We ran r2SCAN+U on CoMnO2 (P21/c) and found that its calculated minimum vertical gap between the valence and conduction bands is 1.51 eV.
We ran HSE06 on Lu4B2O9 (P21/c) and found that its calculated minimum vertical gap between the valence and conduction bands is 6.46 eV, its crystal density is 8.41 g/cm3 and its E_compound − E_competing phases is 32 meV per atom.
We ran r2SCAN+U on KMnCl2F (P4/mmm) and found that its calculated minimum vertical gap between the valence and conduction bands is 4.81 eV.
When Ni(OH)3·H2O (Pc) is calculated with r2SCAN, the calculated minimum vertical gap between the valence and conduction bands is 0.69 eV.
We ran r2SCAN+rVV10 on AuS2Br (C2/m) and found that its calculated minimum vertical gap between the valence and conduction bands is 1.31 eV.
When Cs2LiDyCl6 (Fm-3m) is calculated with r2SCAN+rVV10 (remark: 4f levels left out), the calculated minimum vertical gap between the valence and conduction bands is 5.56 eV.
We ran HSE06 on Ag3F8 (P-1) and found that its calculated minimum vertical gap between the valence and conduction bands is 2.26 eV.
We ran HSE06 on anti-Ruddlesden–Popper Ba4As2O and found that its calculated minimum vertical gap between the valence and conduction bands is 1.24 eV.
We ran r2SCAN on Li2MnSnS4 (Pc) and found that its calculated minimum vertical gap between the valence and conduction bands is 2.34 eV.
We ran r2SCAN+U on Ac2CoMnO6 (C2/m) and found that its calculated minimum vertical gap between the valence and conduction bands is 2.09 eV.
We ran HSE06 on Rb3Mg2Cl2F9 (I4/mmm) and found that its calculated minimum vertical gap between the valence and conduction bands is 5.17 eV.
When LiTlTe (Cmcm) is calculated with r2SCAN+rVV10, the calculated minimum vertical gap between the valence and conduction bands is 1.41 eV.
We ran r2SCAN0 on Be2ZrF8 (I4/m) and found that its calculated minimum vertical gap between the valence and conduction bands is 9.23 eV, its crystal density is 3.06 g/cm3 and its E_compound − E_competing phases is 72 meV per atom.
When NaFeS2 (Cm) is calculated with HSE06, the calculated minimum vertical gap between the valence and conduction bands is 2.02 eV.
When V5O12 (P-1) is calculated with r2SCAN, the calculated minimum vertical gap between the valence and conduction bands is 0.38 eV.
When Ba2LaTaO6 (Fm-3m) is calculated with HSE06, the calculated minimum vertical gap between the valence and conduction bands is 4.97 eV.